First-principles data

We ran RPBE on r²SCAN+rVV10 geometries on W single atom + V_S(top) in free-standing 1T-TiS2 monolayer (remark: not checked against measurements; a lower path may be missing; a trap on the path costs more to leave; assumes that the spin changes freely) and found that its through-layer migration barrier for an atom landing on the upper face, relative to its landing site is 0.80 eV and its ΔE‡ for upward passage through the sheet, relative to the landing site on the lower face is 1.13 eV. When lone calcium adatom on suspended monolayer 1H-MoTe2 with one oxygen dopant replacing an Te atom of the upper face is calculated with r²SCAN+rVV10 (remark: not checked against measurements), the through-layer migration barrier for an atom landing on the upper face, relative to its landing site is 3.51 eV and the ΔE‡ for upward passage through the sheet, relative to the landing site on the lower face is 1.89 eV. We ran HSE06-D3(BJ) on r²SCAN+rVV10 geometries on a single Se atom on free-standing monolayer 1H-WS2 with two S vacancies, one per face, as close together as possible (remark: r2SCAN+rVV10 missed the one such barrier measured; bonds of the sheet break open; assumes that the spin changes freely; partly strain, at r2SCAN+rVV10's lattice constant) and found that its activation energy for crossing the sheet from the site where it lands is 4.14 eV. We ran HSE06+rVV10 on r²SCAN+rVV10 geometries on h-BN monolayer, free-standing, with a 21.8° tilt grain boundary of 5- and 7-membered rings with like-atom N-N bonds, and one Nb atom (remark: not checked against measurements; a trap on the path costs more to leave; from below, a trap on the path costs more to leave; the highest hop lies on one face, not in the crossing) and found that its through-layer migration barrier for an atom landing on the upper face, relative to its landing site is 1.10 eV and its ΔE‡ for upward passage through the sheet, relative to the landing site on the lower face is 1.07 eV. When one Cr atom on free-standing pristine monolayer h-BN, at 2% biaxial tension is calculated with HSE06+rVV10 on r²SCAN+rVV10 geometries (remark: not checked against measurements; assumes that the spin changes freely), the permeation barrier across the sheet, referenced to the landing site is 5.98 eV. We ran RPBE on r²SCAN+rVV10 geometries on one Ta atom on free-standing pristine monolayer h-BN, at 4% biaxial tension (remark: not checked against measurements; assumes that the spin changes freely) and found that its permeation barrier across the sheet, referenced to the landing site is 2.94 eV. We ran rev-vdW-DF2 on r²SCAN+rVV10 geometries on single Ca adatom on a free-standing pristine 1T-ZrS2 monolayer (remark: not checked against measurements; may not be converged; assumes that the spin changes freely) and found that its permeation barrier across the sheet, referenced to the landing site is 4.37 eV. We ran HSE06-D3(BJ) on r²SCAN+rVV10 geometries on one S atom on freestanding h-BN monolayer with a V_B defect having its 3 rim sites occupied by substitutional O (remark: r2SCAN+rVV10 missed the one such barrier measured; bonds of the sheet break open; the atom probably desorbs more easily than it passes; partly strain, at r2SCAN+rVV10's lattice constant) and found that its activation energy for crossing the sheet from the site where it lands is 2.55 eV. When one Cd atom on free-standing monolayer 1H-WS2 with O in place of one S of the upper face is calculated with RPBE on r²SCAN+rVV10 geometries (remark: not checked against measurements), the through-layer migration barrier for an atom landing on the upper face, relative to its landing site is 9.25 eV and the ΔE‡ for upward passage through the sheet, relative to the landing site on the lower face is 9.33 eV. We ran RPBE-D3(0) on r²SCAN+rVV10 geometries on one nitrogen atom on free-standing monolayer hexagonal BN with a four-atom pore made by removing one B and its three neighbours (remark: r2SCAN+rVV10 missed the one such barrier measured; bonds of the sheet break open; only between two bound sites, not for getting free; leaving the opening costs more; changing places with one of the sheet's atoms may be far easier; partly strain, at r2SCAN+rVV10's lattice constant) and found that its activation energy for crossing the sheet from the site where it lands is 0.06 eV. When one O atom on free-standing graphene with a four-atom hole (one C and its three neighbours) whose 6 rim atoms each carry one H is calculated with RPBE-D3(0) on r²SCAN+rVV10 geometries (remark: r2SCAN+rVV10 missed the one such barrier measured; only between two bound sites, not for getting free; partly strain, at r2SCAN+rVV10's lattice constant), the activation energy for crossing the sheet from the site where it lands is 2.70 eV. We ran HSE06+rVV10 on r²SCAN+rVV10 geometries on one Cs atom on free-standing monolayer 1H-WSe2 with two neighbouring Se vacancies in the upper face (remark: not checked against measurements) and found that its through-layer migration barrier for an atom landing on the upper face, relative to its landing site is 9.59 eV and its ΔE‡ for upward passage through the sheet, relative to the landing site on the lower face is 9.09 eV. When one Se atom on free-standing graphene with a divacancy rebuilt as three pentagons and three heptagons is calculated with r²SCAN+rVV10 (remark: r2SCAN+rVV10 missed the one such barrier measured; bonds of the sheet break open; the atom probably desorbs more easily than it passes), the activation energy for crossing the sheet from the site where it lands is 4.65 eV. When one W atom on free-standing pristine hexagonal bilayer SiO2 is calculated with HSE06+rVV10 on r²SCAN+rVV10 geometries (remark: not checked against measurements; the top is a crossing of two electronic states; a lower site may be missing; a trap on the path costs more to leave; assumes that the spin changes freely), the permeation barrier across the sheet, referenced to the landing site is 1.24 eV. When isolated Re atom on free-standing monolayer 1H-MoS2 with one Nb-for-Mo substitution is calculated with HSE06+rVV10 on r²SCAN+rVV10 geometries (remark: not checked against measurements; a trap on the path costs more to leave; assumes that the spin changes freely), the permeation barrier across the sheet, referenced to the landing site is 1.57 eV. We ran r²SCAN+rVV10 on Zr single atom + V_S(top) in free-standing 1T-ZrS2 monolayer (remark: not checked against measurements; a trap on the path costs more to leave) and found that its through-layer migration barrier for an atom landing on the upper face, relative to its landing site is 1.32 eV and its ΔE‡ for upward passage through the sheet, relative to the landing site on the lower face is 2.04 eV.